Calculated properties

- monoclinic HfO2 [P21/c], Ba on Hf's site next to Ba on Hf's site, charge -1, spin 1/2, about C1 symmetry, nucleus: Ba with 10 O at 2.32 to 3.31 Å, part of the defect, 2.45 Å from the atom with the most spin: r2SCAN on HSE06 geometries (remark: this charge is never the stable one; the isotropic part lacks core polarization) isotropic ¹³⁷Ba hyperfine coupling a 66.1 MHz, anisotropic ¹³⁷Ba hyperfine parameter b (A∥ = a + 2b) 24.7 MHz
- SiH4 on CoSi2(111) with Si termination and an Co precoverage of 5.4 per nm², simulation cell of 1.12 nm² in the surface plane: optB88-vdW//rev-vdW-DF2 (remark: the same calculation in rev-vdW-DF2 missed its lab check on clean surfaces; an adsorbed state may be short-lived; it may split as it lands; it binds differently on the clean surface) change in adsorption energy relative to the clean surface (positive = weaker binding) -1.41 eV
- low-density amorphous SiO2, reaction Si-O + NH3 → Si-NH2 + H-O of one molecule with one Si-O bond, avg. over 3 typical bond sites: r2SCAN+rVV10 (remark: barely checked against measurements; the glass is a bond-switching model; probably about 0.2 eV too low, to judge by coupled cluster on molecules; at some sites the starting state may be no true minimum; at some sites it includes the molecule's move from another atom, where it may react more easily) activation energy relative to the molecule's lowest-energy state next to the bond 2.08 eV
- Ru(10-10) with a terrace F density of 1.1 per nm², etch step *RuO2F + *F → RuO2F2(g) (the Ru is an adatom, and takes F from the terrace), lateral cell area of 0.92 nm²: r2SCAN+rVV10 (remark: not checked against measurements; r2SCAN+rVV10's magnetism here may be an artefact; the initial surface has a lower form) E_rxn to the isolated products 7.01 eV, ΔE_rxn with the product adsorbed in its lowest-energy form found 0.05 eV
- ceria (cerium(IV) oxide) [Fm-3m, cubic], Rh on the Ce site: r2SCAN meta-GGA Rh–O nearest-neighbour bond length for charge -3 2.00 Å, off-centre displacement of the Rh atom at charge -3 1.28 Å
- MoOF4* on CO-precovered Mo(110), 10.7 CO nm⁻², simulation cell of 1.12 nm² in the surface plane: rev-vdW-DF2 (remark: this method missed its lab check on clean surfaces; a ligand has nearly left the adsorbed molecule; it may split as it lands; it binds differently on the clean surface) change in adsorption energy relative to the clean surface (positive = weaker binding) 2.68 eV
- a-In–Ga–Zn–O with cation ratio In:Ga:Zn = 3:1:2, O atom (bonded to 2 In and 2 Zn; 3.64 Å from the defect) at an O vacancy with one H 2.8 Å away (charge -1; as H on metal; the missing O was bonded to 1 In, 1 Ga and 2 Zn; the metals nearest to the vacant site are Ga at 1.5 Å, In at 1.8 Å, Zn at 2.7 Å, Zn at 2.9 Å and Zn at 3.0 Å): HSE06 on r2SCAN geometries (remark: such values missed their lab check; a learned potential made the glass; it may ionize in a larger cell; metals trap two of the electrons, and in HSE06 such forms are almost never as stable as charge +1; the sign means little, as η is near 1) ¹⁷O quadrupole coupling C_Q (eQV_zz/h) 2.40 MHz
- N(CH3)3 on Al-terminated D0₂₃-ZrAl3(110): rev-vdW-DF2 shortest N-Al distance (adsorbate N, surface Al) 2.16 Å, carbon–nitrogen bond length in the adsorbate 1.48 Å